orthorhombic ordered Mg0.5Zn0.5O (Cmmm, #65), under 3 GPa by DFT-r2SCAN => Tr(κL)/3 at 300 K 26.64 W m⁻¹ K⁻¹, κl,avg (300 K, no isotope scattering) 28.39 W m⁻¹ K⁻¹
cubic ordered Mg0.75Zn0.25O (P-43m, #215) by PET-OMAD-S (machine-learned potential) => Tr(κL)/3 at 300 K 36.24 W m⁻¹ K⁻¹, κl,avg (300 K, no isotope scattering) 39.24 W m⁻¹ K⁻¹
3C-SiC (F-43m, #216) by DFT-PBEsol => Tr(κL)/3 at 300 K 466.9 W m⁻¹ K⁻¹, κl,avg (300 K, no isotope scattering) 546.2 W m⁻¹ K⁻¹; vs measured: thermal conductivity = 490 W/(m K) (β (3C), single crystal, 300 K)
orthorhombic Al2B3N5 (Imm2, #44), under 9 GPa by PET-OMat-S+D3(BJ) (machine-learned potential) => Tr(κL)/3 at 300 K 118.6 W m⁻¹ K⁻¹, κl,avg (300 K, no isotope scattering) 123.0 W m⁻¹ K⁻¹
cubic ordered Zn0.25Cd0.75S (P-43m, #215) by PET-OMAD-S (machine-learned potential) => Tr(κL)/3 at 300 K 11.71 W m⁻¹ K⁻¹, κl,avg (300 K, no isotope scattering) 12.30 W m⁻¹ K⁻¹
orthorhombic MgZn2S2Te (Imm2, #44) by DFT-r2SCAN => Tr(κL)/3 at 300 K 9.199 W m⁻¹ K⁻¹, κl,avg (300 K, no isotope scattering) 9.562 W m⁻¹ K⁻¹
MgZnGa4O8 (F-43m) by PET-OMat-S (machine-learned potential) => Tr(κL)/3 at 300 K 16.61 W m⁻¹ K⁻¹, κl,avg (300 K, no isotope scattering) 16.83 W m⁻¹ K⁻¹; vs measured: Zn0.5Mg0.5Ga2O4 (alloy, spinel, Fd-3m): thermal conductivity = 10.34 W/(m K) (single crystal, 298 K)
rhombohedral ordered In0.25Ga0.75P (R3m, #160) by PET-MAD-S 1.6 (machine-learned potential) => Tr(κL)/3 at 300 K 37.66 W m⁻¹ K⁻¹, lattice thermal conductivity κ⊥ (normal to c) at 300 K 42.19 W m⁻¹ K⁻¹, lattice thermal conductivity in the c direction at 300 K 28.61 W m⁻¹ K⁻¹, κl,avg (300 K, no isotope scattering) 39.23 W m⁻¹ K⁻¹